crystal & space group & functional & remark & E$_{f}$ [eV/atom] \\
\hline
Sr3CaS3O & Amm2 & AM05 & - & -2.35 \\
AlHfIrMg & F$\bar{4}$3m, #216 & DFT-HSE06 & - & -0.78 \\
CdGeIn$_{2}$O$_{6}$ & R3, #146 & RPA@r2SCAN & - & -1.73 \\
AgGaV$_{2}$ & P4/mmm, #123 & PBEsol+SOC & doubtful: it includes the strain energy of another functional's geometry & 0.04 \\